When a Mn-on-Al substitution in tetragonal ordered AlSb0.5As0.5 in P-4m2 (ordered alloy) is calculated with r2SCAN+rVV10, the Bader charge of the Mn atom in charge state 0 is 0.84 e and the Bader charge of the Mn atom in charge state -1 is 0.86 e.

When Mn in an interstitial position in bixbyite yttrium(III) oxide is calculated with DFT (r2SCAN) (remark: this charge state isn't settled; may be far off, from a poor partition), the Bader charge of the Mn atom in charge state -2 is -0.13 e.

When a top Mn atom (originally bonded to 5 Cl) carrying 2 CH3COO (the surface has 2 Cl fewer) on MnCl2(10-14) slab (1.58 nm² slab cell) is calculated with r2SCAN+rVV10, the Bader charge of the Mn atom is 1.46 e, the total ligand charge by Bader partitioning is -1.54 e, the outward displacement of the Mn atom is 0.05 Å, the d_min(Mn–surface) is 2.37 Å and the number of bonds anchoring the manganese atom to the surface that remain is 3.

When a Mn-on-Zn substitution in cubic zinc telluride in F-43m is calculated with r2SCAN+rVV10, the Bader charge of the Mn atom in charge state 0 is 0.96 e.

We ran DFT (r2SCAN) on a Mn-on-Ge substitution in argutite (germanium oxide) and found that its Bader charge of the Mn atom in charge state 0 is 2.06 e.